Simulation summary

Crystal & Space group & Case & Functional & Result \\
\hline
LiNbO3-type MgTiO$_{3}$ & - & Mg 2p core electrons, reference: magnesium, in space group 194 & r2SCAN & core-electron binding energy (CEBE) measured from the VB top 47.26 eV; core-electron binding energy shift (ΔCEBE) -2.24 eV; initial-state contribution to the core-level shift -4.23 eV; final-state part of the XPS binding energy shift 1.99 eV \\
KCuAlF$_{6}$ & Pnma, No. 62 & - & r²SCAN and HSE06 & electronic part of the relative permittivity (ε$_{el}$) 2.05; ionic dielectric constant 5.19; index of refraction (n) 1.43; optical anisotropy Δn 0.023; below-bandgap Fresnel reflectance 0.032; electronic polarizability 7.04 Å³ per formula unit \\
Ga$_{4}$SnSb$_{2}$Te & I$\bar{4}$2m, No. 121 & for T = 600 K & r²SCAN+rVV10 & median free path ℓ of the phonons that carry heat 90 nm; median group velocity of heat-carrying phonons 2.1 km s⁻¹; median τ of heat-carrying phonons 46 ps \\
Na8SnSi6O18 & R-3m & electrons & HSE06+SOC & thermopower at 600 K for a doping level of 1e+18 cm⁻³ -490 μV K⁻¹; thermopower at 600 K for a doping level of 1e+19 cm⁻³ -295 μV K⁻¹; thermopower at 600 K for a doping level of 1e+20 cm⁻³ -122 μV K⁻¹ \\
CdBeTe$_{2}$ & I$\bar{4}$2d, No. 122 & conduction electrons & r²SCAN+SOC & thermopower at room temperature for a doping level of 1e+18 cm⁻³ -453 μV K⁻¹; thermopower at room temperature for a doping level of 1e+19 cm⁻³ -261 μV K⁻¹; thermopower at room temperature for a doping level of 1e+20 cm⁻³ -117 μV K⁻¹; thermopower at room temperature for a doping level of 1e+21 cm⁻³ -49 μV K⁻¹ \\
AgBi$_{2}$VO$_{6}$ & R3, No. 146 & - & r2SCAN & low-frequency dielectric constant 33.4 \\
Ca$_{3}$SiO & Imma, No. 74 & p-type transport & HSE06+SOC & thermopower at room temperature for a doping level of 1e+18 cm⁻³ 402 μV K⁻¹; thermopower at room temperature for a doping level of 1e+19 cm⁻³ 219 μV K⁻¹; thermopower at room temperature for a doping level of 1e+20 cm⁻³ 78 μV K⁻¹; thermopower at room temperature for a doping level of 1e+21 cm⁻³ 22 μV K⁻¹ \\
Zr$_{2}$Pt$_{2}$GaSb & I$\bar{4}$2d, No. 122 & - & r2SCAN & max. phonon frequency 239 cm^-1; ω$_{LO}$,max at Γ 239 cm^-1; average phonon frequency 153 cm^-1; Debye temperature from the mean lattice vibrational frequency 294 K; largest gap in the phonon spectrum 11 cm^-1; vibrational energy at 0 K 28.5 meV per atom \\
Y$_{2}$BeO$_{4}$ & Pnma, No. 62 & - & r2SCAN & square root of the per-axis mean-square displacement (MSD) of Y at 0 K 0.035 angstrom; square root of the per-axis mean-square displacement (MSD) of Be at 0 K 0.059 angstrom; square root of the per-axis mean-square displacement (MSD) of O at 0 K 0.056 angstrom \\
h-ZrRuP & P-62m & - & r2SCAN & orientation-averaged linear CTE (100 K) 5.0 ppm/°C; orientation-averaged linear CTE (200 K) 7.6 ppm/°C; orientation-averaged linear CTE (300 K) 8.4 ppm/°C; orientation-averaged linear CTE (400 K) 8.8 ppm/°C; orientation-averaged linear CTE (500 K) 8.9 ppm/°C; orientation-averaged linear CTE (700 K) 9.1 ppm/°C \\
W$_{3}$MoSe$_{4}$S$_{4}$ & P3m1, No. 156 & for T = 300 K & r²SCAN+rVV10 & lattice thermal conductivity (κ$_{l}$) along [100] 95 W/(m K); κ$_{ph}$ ∥ b 95 W/(m K); κ$_{lat}$ (c axis) 1.6 W/(m K) \\
MgZnPdO$_{4}$ & Imma, No. 74 & - & r2SCAN & phonon free energy F$_{ph}$(50 K) 72 meV per atom; phonon free energy F$_{ph}$(100 K) 71 meV per atom; phonon free energy F$_{ph}$(200 K) 65 meV per atom; phonon free energy F$_{ph}$(298 K) 51 meV per atom; phonon free energy F$_{ph}$(600 K) -24 meV per atom; phonon free energy F$_{ph}$(1000 K) -180 meV per atom \\